DFT results

Crystal & Space group & Functional & Formation energy [eV/atom] \\
\hline
Ba$_2$La$_2$GeS$_3$ & Pmma & r2SCAN+rVV10 & -2.05 \\
apatite-type Sr$_5$(AsO$_4$)$_3$F & - & r2SCAN & -2.66 \\
LiHf$_2$ZrRu$_2$Ir$_3$Al$_2$Si & P3m1 & r2SCAN & -0.95 \\
defect chalcopyrite ZnGa$_2$Se$_4$ & I-4 & r2SCAN+rVV10 & -0.76 \\
Ag3Zn4 & P63/m & r2SCAN & -0.03 \\
lithium zinc titanium oxide LiZn$_5$Ti$_{12}$O$_{30}$ & Cm & r2SCAN & -2.87 \\
Ca$_4$Pb$_4$FeAl$_3$V$_4$O$_{24}$ & P-43m & HSE06 & -2.32 \\
Ru-Ir compound RuIr & R-3m & r2SCAN & -0.02 \\
CaSnTeSe & P4/mmm & r2SCAN+rVV10 & -1.22 \\
Sr2ScGaO5 & Ima2 & HSEsol & -3.01 \\
Al7P5Se3 & P3m1 & r2SCAN+rVV10 & -0.78 \\
indium sulfide In$_4$S$_3$ & Pnnm & r2SCAN & -0.59 \\